DFT results

LAK on r²SCAN geometries gives an O atom (bonded to 3 Ga; 2.58 Å from the defect) at an O vacancy with two H 2.2 and 4.7 Å away (charge +2; as one H on metal and a hydroxyl; the missing O was bonded to 2 In, 1 Ga and 1 Zn; the metals nearest to the vacant site are Zn at 2.0 Å, Ga at 2.1 Å, In at 2.5 Å, In at 2.9 Å and Ga at 3.2 Å) in amorphous In-Ga-Zn oxide (In:Ga:Zn = 1:2:1) (remark: such values missed their lab check; a learned potential made the glass) a quadrupole coupling C_Q of ¹⁷O of 4.98 MHz.